Si30B8O72 model of borosilicate glass with four B for every 15 Si, reaction Si-O + H2O → Si-OH + H-O of one molecule with one Si-O bond, site selected as typical, Si–O distance 1.63 Å, first shell of 4 O for the attacked Si and 2 Si for the leaving O, Si–O–Si = 124° by r²SCAN on r²SCAN+rVV10 geometries (remark: not checked against measurements; the glass is a bond-switching model) -> energy of the unreacted molecule adjacent to the bond vs. the isolated molecule and guest-free glass -0.44 eV
reaction MnBr3(g) + e⁻ → MnBr2⁺(g) + Br⁻(g) + e⁻ by B2GP-PLYP-D3(BJ)//ωB97X-D3(BJ) (remark: not checked against measurements) -> thermochemical threshold Eth(0 K) 8.04 eV
a single Ru adatom on two layers of pseudomorphic Co on Cu(100) by transition-state theory on PBEsol (remark: not checked against measurements; the added element's arrangement is assumed; the prefactor is assumed, and may be tenfold off) -> per-path rate constant for adatom exchange with a surface atom at 25 °C 0.013 s⁻¹, per-path rate constant for adatom exchange with a surface atom at 100 °C 10 s⁻¹, per-path rate constant for adatom exchange with a surface atom at 250 °C 20000 s⁻¹, per-path rate constant for adatom exchange with a surface atom at 400 °C 1.3e+06 s⁻¹
the gas-phase dissociation Ga(MeCp)Me⁺ → GaMe⁺ + MeCp by ωB97M-V//ωB97X-D3(BJ) (remark: not checked against measurements) -> ΔE of dissociation at 0 K 3.71 eV
otherwise clean Si(001)-(2×1) surface, band of the bend of SiH bonded to Ge and two Si (mixed with the bend of SiH bonded to three Si; the higher in wavenumber of 2 such; one mode per cell) at the reacting site after the step SiH2* → SiH* + H* (bridging neighbouring atoms of two dimers in one row (Si and Ge)), 2.4 nm² per periodic cell by PBEsol (remark: not checked against measurements; the product may have lower forms) -> out-of-plane IR intensity per cell 0.1 km/mol
In-Ga-O in the amorphous phase (In:Ga at. ratio 3:1), mean spectrum of 8 random O atoms, non-defective cell, melt-quench realization 3, spectrum broadened by 1 eV, photon energies calibrated using the experimental ZnO peak by LAK with a full core hole on r²SCAN geometries (remark: such values missed their lab check; a learned potential made the glass) -> onset energy of the oxygen K-edge NEXAFS spectrum at the 0.25 Mb level 531.72 eV, centroid energy of the O K-edge absorption spectrum between 528 and 548 eV 538.24 eV, 1st peak energy in O K-XANES (of 2 peaks) 533.7 eV, energy of the 2nd of 2 peaks in the O K-edge XANES 538.3 eV
amorphous In-Zn oxide (In:Zn = 1:2), O atom (bonded to 2 In and 2 Zn; 3.01 Å from the defect) at an O vacancy (charge +2; the missing O was bonded to 3 In and 2 Zn; nearest metals Zn at 2.2 Å, In at 2.4 Å, In at 2.4 Å, Zn at 2.4 Å and In at 2.6 Å) by HSE06 on r²SCAN geometries (remark: such values missed their lab check; a learned potential made the glass) -> NQCC C_Q for ¹⁷O 1.78 MHz
ZrO2 in the tetragonal P42/nmc phase with 6.25% lanthanum and 6.25% tantalum substitution on the cation sublattice, σ = 0, single SQS configuration, Zr28La2Ta2O64 by LDA (remark: not checked against measurements) -> ε∞ (mean) 5.58
am-InGaZnO4, Zn atom (bonded to 4 O; 3.26 Å from the defect) at interstitial H (charge -1; as H on metal; nearest metals Ga at 1.6 Å, Ga at 2.1 Å, Zn at 3.3 Å, In at 3.3 Å and Ga at 3.3 Å) by HSE06 on r²SCAN geometries (remark: such values missed their lab check; a learned potential made the glass; usually not the lowest form at this charge) -> ⁶⁷Zn C_Q -19.6 MHz
HfSi2 (space group Cmcm), V_Hf–V_Si complex by r²SCAN (remark: not checked against measurements; a lower path may exist) -> migration volume along c 0.8 Å3, Vineyard attempt frequency along c 41 THz, unstable-mode frequency (magnitude) at the saddle point for diffusion along [001] 2.5 THz
the gas-phase dissociative ionization e⁻ + GeMe2(iPr) → GeMe(iPr) + CH3⁺ + 2 e⁻ by PBE0-D3(BJ)//ωB97X-D3(BJ) (remark: not checked against measurements) -> thermochemical threshold Eth(0 K) 12.15 eV
gas-phase dissociative electron attachment e⁻ + SiCl3(OiPr) → SiCl3 + OiPr⁻ by B2GP-PLYP-D3(BJ)//ωB97X-D3(BJ) (remark: not checked against measurements) -> thermochemical threshold Eth(0 K) 3.36 eV